Calculated properties

formula	symmetry	case	method	remark	result	experiment
Co₂NiSi₆	#71	-	PBEsol	-	lattice parameter a 3.767 angstrom; b 5.328 angstrom; lattice constant c 11.29 angstrom; crystallographic density Dx 5.059 g/cm^3; nearest-neighbor distance averaged over all atoms 2.297 angstrom; separation of the closest pair of atoms 2.291 angstrom	-
Ir₂Co₃	#12	-	PBEsol	-	lattice parameter a 4.524 angstrom; b 2.616 angstrom; lattice constant c 10.38 angstrom; crystallographic density Dx 15.34 g/cm^3; nearest-neighbor distance averaged over all atoms 2.504 angstrom; average distance d_avg from Ir to the 12 nearest atoms 2.598 angstrom	-
Ge₂Si	#119	bismuth at the germanium position (next to 4 Ge), 1 in 20	r2SCAN	-	lattice parameter a 3.979 angstrom; lattice constant c 16.91 angstrom; average distance from the impurity site to the 4 nearest atoms 2.705 angstrom; change in average atomic volume 2.540 %	-
Ta₂NbC₃	#164	-	PBE	-	lattice parameter a 3.167 angstrom; lattice constant c 7.764 angstrom; crystallographic density Dx 12.08 g/cm^3; nearest-neighbor distance averaged over all atoms 2.233 angstrom; separation of the closest pair of atoms 2.226 angstrom	-
HfS₂	-	nanosheet	PBE	-	lattice parameter a 3.644 angstrom; b 6.308 angstrom; nearest-neighbor distance averaged over all atoms 2.551 angstrom; thickness between the outermost atoms 2.889 angstrom; average distance d_avg from S to the 3 nearest atoms 2.552 angstrom	-
GeSb₂Te₄	#166	cadmium at the antimony position, 1 in 8	PBEsol	-	lattice parameter a 4.195 angstrom; lattice constant c 39.49 angstrom; average distance from the impurity site to the 6 nearest atoms 2.993 angstrom; change in average atomic volume -0.644 %	-
AgAs₂	#58	-	PBE	-	lattice parameter a 3.851 angstrom; b 7.950 angstrom; lattice constant c 4.521 angstrom; crystallographic density Dx 6.184 g/cm^3; nearest-neighbor distance averaged over all atoms 2.545 angstrom; separation of the closest pair of atoms 2.506 angstrom	-
LiCaMg₂	#123	-	PBE	-	lattice parameter a 3.614 angstrom; lattice constant c 7.909 angstrom	-
GeSb₂STe₃	#160	-	rev-vdW-DF2	-	lattice parameter a 4.188 angstrom; lattice constant c 39.88 angstrom	-
ZrSe₃	#11	lanthanum at the zirconium position, 12.5% La	r2SCAN+D3(BJ)	-	lattice parameter a 5.443 angstrom; b 3.816 angstrom; lattice constant c 9.599 angstrom; average distance from the impurity site to the 8 nearest atoms 3.019 angstrom; change in average atomic volume 3.170 %	-
InGa₄Al₂Sb₇	#1	zinc at the aluminum position (site 2 of 2), 1 in 4	PBE	-	lattice parameter a 4.405 angstrom; b 7.678 angstrom; lattice constant c 13.34 angstrom; average distance from the impurity site to the 4 nearest atoms 2.662 angstrom; change in average atomic volume -0.522 %	-
Ti₂GaAl	#47	-	PBEsol	-	lattice parameter a 2.799 angstrom; b 3.976 angstrom; lattice constant c 5.538 angstrom; crystallographic density Dx 5.185 g/cm^3; nearest-neighbor distance averaged over all atoms 2.760 angstrom; separation of the closest pair of atoms 2.751 angstrom	-
Fe3Ni5	P2/m	-	LDA	-	lattice parameter a 4.247 angstrom; b 2.427 angstrom; lattice constant c 8.096 angstrom; crystallographic density Dx 9.317 g/cm^3; nearest-neighbor distance averaged over all atoms 2.427 angstrom; β angle of the conventional unit cell 100.1 degrees	-
GeC	P63/mmc	-	rev-vdW-DF2	-	lattice parameter a 3.232 angstrom; lattice constant c 7.172 angstrom; crystallographic density Dx 4.333 g/cm^3; nearest-neighbor distance averaged over all atoms 1.866 angstrom; average spacing between adjacent layers 3.586 angstrom	-
CoNiSi4	P4/mmm	-	PBEsol	-	lattice parameter a 3.774 angstrom; lattice constant c 5.324 angstrom	-
Bi3SbSe2Te4	Cm	As substituting for Te (next to 3 Bi), 12.5% As	PBEsol	-	lattice parameter a 19.96 angstrom; b 4.221 angstrom; lattice constant c 7.298 angstrom; average distance from the impurity site to the 3 nearest atoms 2.848 angstrom; change in average atomic volume -3.000 %	-
SnCdSeTe	#160	-	PBEsol	-	lattice parameter a 4.250 angstrom; lattice constant c 20.41 angstrom; crystallographic density Dx 6.827 g/cm^3; nearest-neighbor distance averaged over all atoms 2.927 angstrom; separation of the closest pair of atoms 2.850 angstrom	-
Al₂SbAs	#115	selenium at the arsenic position, 1 in 8	PBEsol	-	lattice parameter a 4.215 angstrom; lattice constant c 5.867 angstrom; average distance from the impurity site to the 4 nearest atoms 2.589 angstrom; change in average atomic volume 0.197 %	-
B2 MnZn	Pm-3m	Au substituting for Zn, 1 in 16	PBE	-	lattice parameter a 3.033 angstrom; average distance from the impurity site to the 8 nearest atoms 2.684 angstrom; change in average atomic volume 1.228 %	-
ZrTiO₄	#12	vanadium at the titanium position, 1 in 6	r2SCAN	-	lattice parameter a 12.74 angstrom; b 3.869 angstrom; lattice constant c 6.777 angstrom; average distance from the impurity site to the 5 nearest atoms 1.922 angstrom; change in average atomic volume -0.283 %	-
spinel CdGa2O4	Fd-3m	In substituting for Ga, 1 in 8	PBE	-	lattice parameter a 8.823 angstrom; average distance from the impurity site to the 6 nearest atoms 2.193 angstrom; change in average atomic volume 2.398 %	-
VNbO₄	#119	-	PBEsol	-	lattice parameter a 3.859 angstrom; lattice constant c 9.629 angstrom; crystallographic density Dx 4.813 g/cm^3; nearest-neighbor distance averaged over all atoms 1.970 angstrom; separation of the closest pair of atoms 1.969 angstrom	-
GeBi₂Te₄	#160	-	rVV10	-	lattice parameter a 4.431 angstrom; lattice constant c 42.36 angstrom; crystallographic density Dx 6.922 g/cm^3; nearest-neighbor distance averaged over all atoms 3.082 angstrom; average spacing between adjacent layers 14.12 angstrom	GeBi2Te4 (trigonal, R-3m): density 7.512 g/cm³ (X-ray density)
ScHfSi	P63/mmc	-	PBEsol	-	lattice parameter a 4.662 angstrom; lattice constant c 5.738 angstrom; crystallographic density Dx 7.736 g/cm^3; nearest-neighbor distance averaged over all atoms 2.751 angstrom; separation of the closest pair of atoms 2.691 angstrom	-
Fe₂SSe	-	nanosheet	PBE	doubtful	lattice parameter a 3.649 angstrom; nearest-neighbor distance averaged over all atoms 2.207 angstrom; thickness between the outermost atoms 2.604 angstrom; average distance d_avg from Se to the 4 nearest atoms 2.317 angstrom	-
Pb₄SnSe₅	#139	indium at the lead position (site 1 of 2), 12.5% In	PBEsol	-	lattice parameter a 4.270 angstrom; lattice constant c 30.32 angstrom; average distance from the impurity site to the 6 nearest atoms 2.991 angstrom; change in average atomic volume -1.207 %	-
InGa₄Sb₅	#160	-	PBE	-	lattice parameter a 4.455 angstrom; lattice constant c 54.61 angstrom; crystallographic density Dx 5.319 g/cm^3; nearest-neighbor distance averaged over all atoms 2.705 angstrom; separation of the closest pair of atoms 2.686 angstrom	-
B4 ZnO	-	-	PBEsol	-	lattice parameter a 3.238 angstrom; lattice constant c 5.226 angstrom	a = 3.24, c = 5.19 Å (wurtzite, varistor ceramic main phase, small amount of Co dissolved)
Mo4GaS8	F-43m	-	PBE	-	lattice parameter a 9.814 angstrom; crystallographic density Dx 4.989 g/cm^3; nearest-neighbor distance averaged over all atoms 2.336 angstrom; separation of the closest pair of atoms 2.312 angstrom	a = 9.73 Å (single crystal, X-ray diffraction)
Al₂PSb	#46	arsenic at the phosphorus position (site 2 of 2), 1 in 8	PBE	-	lattice parameter a 8.318 angstrom; b 8.335 angstrom; lattice constant c 11.74 angstrom; average distance from the impurity site to the 4 nearest atoms 2.520 angstrom; change in average atomic volume 0.765 %	-
Cd3Se2Te	Cmc21	Sb substituting for Se, 1 in 12	r2SCAN	-	lattice parameter a 13.33 angstrom; b 7.671 angstrom; lattice constant c 7.322 angstrom; average distance from the impurity site to the 4 nearest atoms 2.770 angstrom; change in average atomic volume 1.039 %	-
Ag	#63	-	PBE	-	lattice parameter a 2.936 angstrom; b 5.058 angstrom; lattice constant c 4.814 angstrom; crystallographic density Dx 10.02 g/cm^3; nearest-neighbor distance averaged over all atoms 2.924 angstrom; average distance d_avg from Ag to the 12 nearest atoms 2.935 angstrom	Ag (phase not stated): density 10.5 g/cm³ (293 K, cubic)